When Al on Ga's site next to a vacancy of Ga in InGaZnO4 (P2/m) (Ga and Zn ordered in rows, charge -2, spin 1/2, about Cs symmetry, nucleus: O with 1 Al at 1.91 Å and 3 In at 2.21 to 2.24 Å, 2.61 Å from the atom with the most spin) is calculated with r²SCAN on HSE06 geometries (remark: in a test radical the isotropic part was over 25% off the all-electron value), the Fermi contact hyperfine coupling a_iso of ¹⁷O is -5.36 MHz and the ¹⁷O anisotropic hfi parameter (A∥ − a)/2 is -7.54 MHz.
We ran HSE06 ΔSCF on r²SCAN geometries on an In atom (neighbours O at 2.07, 2.16, 2.17 and 2.19 Å; H at 1.85 Å; nearest metal In at 3.13 Å; 1.85 Å from the defect) at an O vacancy holding two H (charge 0; as two H on metals; the missing O was bonded to 3 In; nearest metals In at 2.0 Å, In at 2.2 Å, In at 2.5 Å, Zn at 2.6 Å and In at 3.6 Å) in amorphous InGaZnO_x (In/Ga/Zn molar ratio 3/1/1) (remark: not checked against measurements; a learned potential made the glass) and found that its In 3d chemical shift in binding energy, referenced to the average of all In sites in the defect-free film is 0.49 eV.